{"formula": "scandium trialuminide", "sg": "Pm-3m", "case": "randomly located fluorine interstitial defects (F_i), concentration of 2.9 per 100 host sites, no thermal vibrations, isotropic average", "xc": "r²SCAN + Kubo-Greenwood on PBEsol geometries", "remark": "not checked against measurements; the interstitials may not be on their most stable site", "electrical resistivity in the T → 0 limit [μΩ-cm]": 36.7, "ratio of residual resistivity ρ_0 to defect content [μΩ cm per % of sites]": 13}